DFT results

| compound | symmetry | system | theory | remark | result |
|---|---|---|---|---|---|
| amorphous Na2Si2O5 | - | reaction Si-O + HF → Si-F + H-O of one molecule with one Si-O bond, at one 1.67 Å bond picked as typical, with the attacked Si bonded to 4 O, and the leaving O to 2 Si at an angle of 128° to the bond | r2SCAN+rVV10 | this method missed its lab check on reaction energies; a learned potential made the glass; other bonds change too; the search is unsure in glasses with a metal | energy change on reaction, starting from the free gas and the gas-free glass (negative when favoured) -0.43 eV |
| SiO₂(101) (α-cristobalite, single SiOH: 4.9 nm⁻²) | - | Ta atom (in C8H23N4Ta; bonded to 4 N, and to O of the surface) of the adsorbed product of the step O-Ta(NMe2)4* + H → O-Ta(NMe2)3(NMeCH2)* + H2 (earlier: Ta(NMe2)5 binds at O-H and loses NMe2 as HNMe2), surface coverage 0.61 nm⁻² | r2SCAN ΔSCF on r2SCAN+rVV10 geometries | not checked against measurements; the product may have lower forms; less sure for a transition metal in a compound | core-level Ta 4f7/2 binding-energy shift relative to Ta bonded to 5 N in gaseous Ta(NMe2)5 0.40 eV; initial-state part of the Ta 4f7/2 shift (relative to Ta bonded to 5 N in gaseous Ta(NMe2)5) 1.11 eV; final-state (screening) part of the Ta 4f7/2 shift (relative to Ta bonded to 5 N in gaseous Ta(NMe2)5) -0.71 eV |
| Si3N4 on Si(111) | - | N atom (bonded to 1 H at 1.02 Å and 2 Si at 1.71 to 1.76 Å; 2.9 Å from the defect's centre; 5.6 Å into the amorphous Si3N4 from the other interface) at an N vacancy (charge +1; 3.6 Å into the amorphous Si3N4 from the interface) in a stack | PBEsol ΔSCF on HSE06 geometries | atoms' shifts narrowly missed their lab check; one small model of the interface; atoms move off their sites | N 1s chemical shift relative to the same atom in the absence of the defect 0.97 eV; initial-state N 1s binding energy shift relative to the same atom in the defect-free structure 0.97 eV; final-state relaxation contribution to the N 1s BE shift vs. the same atom with no defect 0.00 eV |
| 180° domain wall on (110) in tetragonal PbTiO₃ containing an O vacancy | - | pseudomorphic to SrTiO₃, q = +2, defect coordinates (0.5, 0.5, 0) referred to the non-polar parent structure, defect coverage of one per 91 Å² of wall | LDA on r2SCAN+rVV10 geometries | not checked against measurements; may not be converged with the cell's length | activation energy for motion of an equal area of pristine domain wall 0.373 eV |
| HfO₂ on InGaZn₄O₇ (both amorphous) | - | O atom (bonded to 1 Ga at 1.84 Å and 3 Zn at 2.01 to 2.13 Å; 3.0 Å from the defect's centre; 4.0 Å into the amorphous InGaZn4O7 from the interface) at an O vacancy with added 2 F (charge 0; 1.3 Å into the amorphous InGaZn4O7 from the interface) in a stack | PBEsol ΔSCF on HSE06 geometries | atoms' shifts narrowly missed their lab check; one small model of the interface | ΔBE(O 1s) vs. the interior mean of defect-free amorphous InGaZn₄O₇ -0.05 eV; initial-state term of the O 1s XPS chemical shift, measured from the mean peak position within the amorphous InGaZn₄O₇ layer of the model without the defect -0.20 eV; final-state term in ΔEB(O 1s), taking the interior mean of the defect-free amorphous InGaZn₄O₇ as zero 0.15 eV |
| indium zinc oxide (amorphous, 1 In per 2 Zn) | - | Zn atom (bonded to 5 O; to 6 O without the defect; 2.30 Å from the defect) at an O vacancy holding one H (charge -1; as H on metal; the missing O was bonded to 4 Zn; nearest metals Zn at 1.7 Å, Zn at 1.8 Å, Zn at 2.3 Å, Zn at 3.2 Å and Zn at 3.4 Å) | HSE06 on r2SCAN geometries | such values missed their lab check; a learned potential made the glass; it may ionize in a larger cell; metals trap two of the electrons, and in HSE06 such forms are almost never as stable as charge +1; includes a lasting rearrangement of the glass | ⁶⁷Zn C_Q -22.4 MHz |
| HfZrO4 | Pc | Al on Zr's site next to C on O's site, polar orthorhombic phase, Hf and Zr in alternate (001) planes, charge 0, spin 1/2, on the O site with 1 Hf and 2 Zr at a mean 2.11 Å, about C1 symmetry, nucleus: Hf with 7 O at 2.09 to 2.24 Å, 3.11 Å from the atom with the most spin | HSE06 hybrid DFT | the isotropic part lacks core polarization | isotropic hyperfine coupling constant of ¹⁷⁷Hf 21.4 MHz; axial part (A∥ − A_iso)/2 of the ¹⁷⁷Hf hyperfine tensor 1.26 MHz |
| amorphous In-Ga-Zn oxide (In:Ga:Zn = 3:2:1) | - | O atom (bonded to 1 In and 2 Zn; 3.78 Å from the defect) at interstitial H (charge +1; as a hydroxyl; nearest metals Ga at 2.4 Å, Zn at 2.4 Å, Zn at 2.6 Å, In at 2.6 Å and In at 2.7 Å) | r2SCAN meta-GGA | not checked against measurements; a learned potential made the glass; without the cell's charged background, about 0.2 eV higher per unit of positive charge; with the core hole its sign may differ | initial-state O 1s core-level binding energy shift relative to the O average in the defect-free film -0.28 eV; defect-induced initial-state shift in the O 1s binding energy of the same atom 0.01 eV |
| hydroxylated monoclinic HfO2(001), with 7.6 bridging OH per nm² | - | Cl atom (bonded to Al; accepting an H bond from O; one of 2 alike) of intact adsorbed AlCl3, coverage 0.95 per nm² | r2SCAN+rVV10 | at best metastable, as a reacted form is lower | bonded Cl–Al distance 2.14 Å; H-bond distance as acceptor, measured to the H on the donor O 2.25 Å; vertical distance above the highest heavy atom of the adsorbate-free surface 2.4 Å |
| hydroxylated cubic bixbyite In₂O₃(111) (3.4 bridging OH/nm²) | - | Ta atom (in C8H24N4Ta; bonded to 4 N, and to O of the surface) of the adsorbed product of the step O-H* + Ta(NMe2)5 → O-Ta(NMe2)4* + HNMe2, surface coverage 0.56 nm⁻² | PBEsol ΔSCF on r2SCAN+rVV10 geometries | not checked against measurements; the product may have lower forms; less sure for a transition metal in a compound | core-level Ta 4f7/2 binding-energy shift relative to Ta bonded to 5 N in gaseous Ta(NMe2)5 -0.02 eV |
| the first transition state in the aqueous cleavage of the Ta-O bond of TaO(OH)2-OTaO(OH)2 (a cluster model of Ta2O5) by HF2⁻ | - | 4 further explicit waters, etchant at 1 mol/L, a path on which the metal first binds the new group; at this point: Ta-F forms | B3LYP-D4/C-PCM | - | length of the Ta–O bond to the leaving group 1.968 Å; unsigned wavenumber of the imaginary mode 69 cm-1; interatomic distance r(Ta-F) for the developing bond 3.202 Å; angle of the bond being formed to the leaving-group bond 88 ° |
| one additional C atom incorporated in an amorphous W₆₄B₂₀N₁₆ matrix | - | in one cell, at the most stable site, with nearby atoms B 1.63, W 2.22, W 2.23, W 2.28, W 2.32, W 2.33, W 2.33 Å away | r2SCAN meta-GGA | a most stable site has a host atom moved to another place, and a lower one may have been missed; a learned potential made the glass | QTAIM charge on C -1.73 e; approximate partial atomic volume of carbon 1.5 Å3; maximum host-atom displacement (B atom) 4.28 Å |
| bare monoclinic ZrO2(001) | - | C atom (in CH3O; bonded to 3 H and O) of reacted MeOH (split into CH3O (on Zr) and H (on O)), coverage 0.93 per nm² | r2SCAN ΔSCF on r2SCAN+rVV10 geometries | not checked against measurements; the surface is metastable, as it has a lower form; other products may be lower | C 1s XPS chemical shift from C bound to 3 H and one O in gaseous methanol -0.80 eV; initial-state part of the C 1s shift (relative to C bonded to 3 H and O in gaseous MeOH) 0.84 eV; final-state (screening) part of the C 1s shift (relative to C bonded to 3 H and O in gaseous MeOH) -1.64 eV |
| CH₃N adsorbate on Ni₂Al₃(101̄1), Al-terminated | - | - | rev-vdW-DF2 | - | smallest bond length between N of the adsorbate and Al of the surface 1.95 Å; C–H bond length in the adsorbate 1.10 Å; C–N bond length in the adsorbate 1.49 Å |
| 4H-SiC(0001), with one H on each top Si atom, after adsorbing 4.1 HF per nm² | - | 0.98 nm² cell | r2SCAN+rVV10 | a rebuilt layer, which a real surface needn't reach; from a provisional projection; on the hexagonally stacked one of this polytype's two terraces | average ICOHP per intact Si–C backbond prior to modification, for raised surface Si coordinated to 2 added F -7.02 eV; mean post-modification ICOHP of the unbroken back bonds to carbon for a lifted surface silicon atom bonded to 2 of the added fluorine atoms -7.39 eV |
| bilayer of WSiGeN4 (N-Ge-N-W-N-Si-N from the bottom) on WSi2N4 sliding from AbBcBbA BaAcAaB to AbBcBbA CbBaBbC stacking | - | atomic planes listed from the bottom, A/B/C for anions, layers strained to share one in-plane unit cell | DFT-LDA | not checked against measurements; the LDA lacks long-range dispersion | interlayer binding energy (in AbBcBbA BaAcAaB stacking) 12.68 meV/Å² |
| CHCHNH₂ on the mixed cobalt/silicon-terminated CoSi₂ (110) surface | - | - | rev-vdW-DF2 | - | smallest bond length between C of the adsorbate and Si of the surface 1.87 Å; smallest bond length between C of the adsorbate and Co of the surface 2.02 Å; smallest bond length between N of the adsorbate and Si of the surface 1.97 Å; C–H bond length in the adsorbate 1.09 Å; intra-adsorbate C–C bond length 1.42 Å; C–N bond length in the adsorbate 1.50 Å |
| bare Co(0001) | - | C atom (bonded to 3 H and C; one of 3 alike) of intact adsorbed GaEt3, coverage 1.19 per nm² | RPBE ΔSCF on r2SCAN+rVV10 geometries | not checked against measurements; at best metastable, as a reacted form is lower | ΔBE (C 1s, adsorbate-free surface WF added) vs. C bonded to 3 H and C in TEGa gas -1.25 eV |
| Cu(111) surface, no adsorbates or surface termination groups | - | reaction Si2H6 → SiH3* + SiH3* (dissociative adsorption), 0.88 nm² slab cell | transition-state theory on rev-vdW-DF2//r2SCAN+rVV10 | r2SCAN+rVV10 missed its lab check on barriers; the saddle may be that of another motion | log₁₀ of the first-order rate constant for reaction from the adsorbed state, in s⁻¹, at 100 °C 11.4; log₁₀ of the first-order rate constant for reaction from the adsorbed state, in s⁻¹, at 200 °C 11.7; log₁₀ of the first-order rate constant for reaction from the adsorbed state, in s⁻¹, at 300 °C 11.9; log₁₀ of the first-order rate constant for reaction from the adsorbed state, in s⁻¹, at 400 °C 12.0 |
| RuO₂ | P4₂/mnm | interstitial sulfur diffusion | r2SCAN+rVV10 on rescaled r2SCAN geometries | not checked against measurements; run without spin, though r2SCAN would give the crystal moments; a lower path may have been missed | migration energy Em along [001] excluding zero-point energy 1.62 eV; migration energy Em along [001] including r2SCAN ZPE 1.55 eV |
| Br at the Cu(111)/TiN(111) coincidence interface with N-terminated TiN | - | 0.66 nm² of interface per solute atom, surface cell ratio 4:3, relative rotation 30°, residual TiN strain -2.4% / -2.4% | DFT (PBEsol) | the same calculation in r2SCAN missed its lab check; an idealized interface, with no sites tried inside the TiN | change in Griffith work of interfacial separation per solute atom (Rice-Wang, negative if embrittling), solute on the copper fracture surface -3.89 eV |
| bare (0001) face of beta-Si₃N₄ | - | C atom (bonded to 2 H, N and C; C-N 1.46 Å, C-C 1.53 Å; one of 3 alike) of intact adsorbed Hf(NEtMe)4, surface coverage 0.67 nm⁻² | HSE06 ΔSCF on r2SCAN+rVV10 geometries | its lab check passed, but had no case like this; the surface is metastable, as it has a lower form; partly dissociated, with a bond stretched by over 18% | binding energy Eb of the carbon 1s level with respect to the vacuum level of the surface without adsorbates (calibrated to one measured line) 291.27 eV |
| amorphous In-Ga-Zn oxide (In:Ga:Zn = 2:3:1) | - | In atom (with a share of the trapped electrons; neighbours O at 2.12, 2.15, 2.23 and 2.42 Å; nearest metal In at 2.95 Å; 1.82 Å from the defect) at an O vacancy with one H 3.4 Å away (charge -1; as H on metal; the missing O was bonded to 2 In, 1 Ga and 1 Zn; the metals nearest to the vacant site are In at 1.5 Å, In at 1.8 Å, In at 2.6 Å, In at 2.8 Å and Ga at 3.4 Å) | LAK on r2SCAN geometries | such values missed their lab check, which had only other elements; a learned potential made the glass; metals trap two of the electrons, and in HSE06 such forms are almost never as stable as charge +1 | ¹¹⁵In NQCC (C_Q) 238 MHz; EFG asymmetry parameter η 0.66 |
| rutile TiO₂ | - | technetium-for-titanium substitution, charge +2, spin 1/2, about C2 symmetry, nucleus: O with 1 Tc at 1.74 Å and 2 Ti at 2.20 Å, 1.74 Å from the atom with the most spin | PBEsol on HSE06 geometries | - | ¹⁷O hyperfine coupling (Axx + Ayy + Azz)/3 1.95 MHz; ¹⁷O dipolar hyperfine coupling T (A∥ = a_iso + 2T) 1.52 MHz; e²qQ/h for ¹⁷O -0.56 MHz; spin-up minus spin-down electron count in the atom's Voronoi cell -0.018 electrons |
| gallium zinc oxide (amorphous, 2 Ga per 1 Zn) | - | O atom (bonded to 3 Ga; 2.98 Å from the defect) at an O vacancy (charge +2; the missing O was bonded to 3 Ga; nearest metals Ga at 2.0 Å, Ga at 2.5 Å, Ga at 3.1 Å, Ga at 3.5 Å and Ga at 3.5 Å) | LAK on r2SCAN geometries | such values missed their lab check; a learned potential made the glass | C_Q (e²qQ/h) of ¹⁷O 6.67 MHz |
| Be-doped Ge (Fd-3m, 6.8×10²⁰ cm⁻³, 1.56 at.% substitutional Be) | - | neutral dopants on a regular lattice, r2SCAN cell of the dopant-free crystal, SOC off, L valley used for the CBM | TASK on r2SCAN geometries | not checked against measurements | Fermi velocity relative to that of the undoped band, corrected for supercell zone folding 0.99; Bloch character of the unfolded band at the Fermi energy 93 %; contribution of beryllium orbitals to the band on the Fermi surface (FS) 2.3 %; host band weight on the substitution site before doping (at the Fermi surface) 1.6 % |
| a bilayer of H-MoSTe (Te-Mo-S from the bottom) on H-MoSTe (S-Mo-Te from the bottom) in AbA CbC stacking | - | sites lettered from the bottom, anions in capitals | rev-vdW-DF2 | not checked against measurements; sensitive to the choice of valence shells | total energy minus that of the AbA BaB stacking sequence 51.78 meV per unit cell; vdW gap d_vdW (atomic plane to atomic plane) 3.807 Å |
| TaSi2 | P6222 | free-standing 0.78 nm thick (10-11) film, 20 atomic layers, both faces Si-terminated and cut 0.67 Å above the next Si layer | PBEsol on rescaled r2SCAN geometries | not checked against measurements | energy ΔE above the bulk crystal at T = 0 K with diamond-phase Si as the reservoir for atoms in excess of stoichiometry 0.507 eV atom⁻¹; 0 K surface excess energy per nominal area with a diamond-cubic silicon reservoir for off-stoichiometric atoms 2.20 J m-2 |
| GaN/SiO₂ heterostructure formed on the polar surfaces of GaN | - | added F atom (bonded to 2 Ga at 2.08 to 2.13 Å with an angle of 114°; 1.4 Å into the GaN from the interface at the Ga face (0001) of GaN) at an N vacancy with added F (charge +2; 1.4 Å into the GaN from the interface at the Ga face (0001) of GaN) in a stack | PBEsol ΔSCF on HSE06 geometries | atoms' shifts narrowly missed their lab check; one small model of the interface | F 1s core-level energy below the GaN valence band maximum, with one-point calibration to experiment 685.50 eV |
| ordered Ga₀.₂₅Al₀.₇₅P | P4̄3m | silicon interstitial, ordered alloy, at the chemical-potential limit that minimizes the defect formation energy, μ_Si = 0 eV referenced to the element | r2SCAN with HSE06 band edges | a lower state may be missing; the defect may not keep this charge in a larger cell; not checked against measurements | formation energy at the VBM for charge state -2 8.89 eV |
| an extra Mo atom in amorphous CaMgSi2O6 | - | charge 0, mean over cells | r2SCAN meta-GGA | not checked against measurements; a learned potential made the glass | barrier to diffuse 10 Å from its lowest-energy site 3.76 eV |
| germanium-substituted rock-salt MgO with 2 Mg vacancies, 2 Ge for Mg per 16 formula units | - | most stable configuration found, fully relaxed (zero stress), space group P4mm, a ≤ b ≤ c in pseudocubic setting, single domain, clamped, 0 K | DFT (PBEsol) | the same calculation in r2SCAN+rVV10 missed its lab check; functionals disagree over twofold along one direction; functionals disagree on whether it's polar; r2SCAN+rVV10 misses the rise in permittivity seen in real (Be,Mg)O films | orientationally averaged static dielectric constant 13.9; static κ along the a axis 22.8; zero-frequency dielectric constant for E ∥ b 9.51; static k value in the c direction 9.51 |